Ir3Te (P4/nmm) by r2SCAN → shear modulus 46 GPa, Young's modulus 110 GPa
Fe6CN3 (P1) by r2SCAN → calculated band gap 0.00 eV
Al6B (Cmcm) by r2SCAN → density 2.80 g/cm³, energy above competing phases 97 meV/atom, cohesive energy 3.88 eV/atom, states at Fermi level 0.34 per eV per atom
Mg2CrAu (P21/m) by r2SCAN → volume 17.6 Å³/atom